Calculated properties

r2SCAN+rVV10 run on Mo monomer on Cu(110) (remark: the adatom is metastable, as it's lower once it enters or rearranges the surface; functionals disagree on its spin) finished: d(ad–Cu), shortest, most stable site = 2.60 Å, height above the topmost atom of the clean surface at the most stable adsorption site = 1.41 Å, Bader partial charge at the energetically preferred site = 0.40 e, magnitude of the Hirshfeld atomic spin population N↑ − N↓ of the adatom at the minimum-energy site = 3.74 μ_B